Crystal & Case & Method & Remark & Result \\
\hline
H-covered Si(110) & reaction SiH3CH3(g) + H* → SiH2CH3* + H2(g) (exchange with a surface group; the molecule's Si atom gives one of its own H atoms to the leaving group, and takes the surface's) at a surface Si atom, 1.25 nm² cell & transition-state theory on RPBE//r2SCAN+rVV10 & not checked against measurements; a lower path may exist & log10(r/s⁻¹) per free site from the gas at 1 Torr and 400 °C -15.1; log10(r/s⁻¹) per free site from the gas at 1 Torr and 600 °C -10.6; log10(r/s⁻¹) per free site from the gas at 1 Torr and 800 °C -7.7; log10(r/s⁻¹) per free site from the gas at 1 Torr and 1000 °C -5.7 \\
α-cristobalite SiO2(101) with 4.9 F per nm² & ligand transfer F* + SOCl2 → Cl* + SOFCl, which hands Cl to a top Si atom (originally bonded to 3 O and 1 F), 1.63 nm² cell & transition-state theory on ωB97M-V//r2SCAN+rVV10 & r2SCAN+rVV10 missed its lab check on barriers & log10(rate/s⁻¹) per free site, from the gas at 1 Torr and 150 °C -24.0; log10(rate/s⁻¹) per free site, from the gas at 1 Torr and 250 °C -19.2; log10(rate/s⁻¹) per free site, from the gas at 1 Torr and 350 °C -16.0; log10 of the rate constant (s⁻¹) from the adsorbed state at 150 °C -16.4; log10 of the rate constant (s⁻¹) from the adsorbed state at 250 °C -11.0; log10 of the rate constant (s⁻¹) from the adsorbed state at 350 °C -7.3 \\